Calculated properties

Formula  Space group  Theory  Remark  ΔHf [eV/atom]
C12H16Cl2AuN4O8  P-1, triclinic  rVV10  -  -0.13
Li8Sn  I4/mmm  optB88-vdW  doubtful: it includes the strain energy of another functional's geometry  -0.18
BiSnIn  I4mm, tetragonal  PBEsol+D3  -  0.02
Ru2TiTa  P4/mmm, tetragonal  LAK  doubtful: it includes the strain energy of another functional's geometry  -0.65
Sc2FeAl4Sn2  I4/mmm  DFT-LDA  -  -0.54
Ta2HfSi2C5  R3m, rhombohedral  GGA-PBEsol  -  0.04
HfSeBr2  R3m  HSE  -  -0.94
Al3Ir2Nb  P4/mmm, tetragonal  PET-OMat-S (machine-learned potential)  -  -0.73
Sn4SO7  R3, rhombohedral  MACE-MPA-0 (machine-learned potential)  -  -1.42
PoPBr  P3m1, trigonal  RPA@r²SCAN  -  -0.09
Al2Mg3O6  R3m, rhombohedral  GGA-PBEsol  -  -2.78
C6F8O4  P-1  rVV10  -  -1.33
Ni3Co2Ru2  Cmmm, orthorhombic  HSE  doubtful: it includes the strain energy of another functional's geometry  0.06
Ga4Se3S2  C2/m, monoclinic  GGA-PBEsol  -  -0.51
Au7Ru  I4/mmm, tetragonal  SevenNet-0 (machine-learned potential)  doubtful  0.22
Hg3Be2S5  R3m  rMS-RPBEl  doubtful: it includes the strain energy of another functional's geometry  -0.30